DFT results

| Compound | Space group | Theory | Width of hyperbolic range [eV] | Mean interband ε2 from 800 to 2500 nm |
|---|---|---|---|---|
| Sc$_{4}$NiGa | P2$_{1}$/m | r²SCAN | 0.00 | 35 |
| AgAu$_{4}$Zn$_{5}$ | P4/mmm | r²SCAN | 0.00 | 14 |
| Ba$_{2}$MgAg$_{2}$ | P4/mbm | r²SCAN | 0.00 | 32 |
| La$_{3}$PdPt$_{2}$Sn$_{3}$ | P$\bar{6}$2m | r²SCAN | 0.00 | 31 |
| Ta$_{5}$Mo$_{4}$Pd | P4/mmm | r²SCAN | 0.00 | 55 |
| Rh2NbIn | P4/mmm | r²SCAN | 0.00 | 31 |
| Y$_{3}$CuZn$_{3}$ | C2/m | r²SCAN | 0.00 | 46 |
| VWMo | Cm | r²SCAN | 0.00 | 42 |
| Zr$_{2}$TiPt | P4/mmm | r²SCAN | 0.00 | 45 |
| PdZn$_{15}$ | P$\bar{6}$m2 | r²SCAN | 0.00 | 38 |
| Ca$_{3}$Cu$_{9}$Al$_{2}$ | Immm | r²SCAN | 0.00 | 36 |
| DyPdAl | Pnma | r²SCAN | 0.00 | 36 |
| Ta$_{4}$Nb$_{5}$Rh$_{2}$ | C2/m | r²SCAN | 0.00 | 70 |
| SrCa2LaIn4 | R-3m | r²SCAN | 0.00 | 23 |
| Sc$_{2}$Cu$_{3}$Al | P6$_{3}$/mmc | r²SCAN | 0.00 | 41 |
| PtCu2Zn | I-4m2 | r²SCAN | 0.00 | 23 |
| La4Pd3Au | Pmm2 | r²SCAN | 0.00 | 24 |
| KPd2Sb2 | C2/m | r²SCAN+rVV10 | 0.00 | 18 |
| V$_{3}$NiRu$_{4}$ | I4/mmm | r²SCAN | 0.00 | 64 |
| CaAg3Au2 | C2/m | r²SCAN | 0.00 | 44 |
| La$_{2}$AgZn$_{2}$ | P4/mbm | r²SCAN | 0.00 | 59 |
| MgNiSi | I4/mmm | r²SCAN | 0.00 | 18 |
| PdAl$_{2}$ | I4/mmm | r²SCAN | 0.32 | 22 |
| Cu$_{8}$Ge | I4/mmm | r²SCAN | 0.00 | 41 |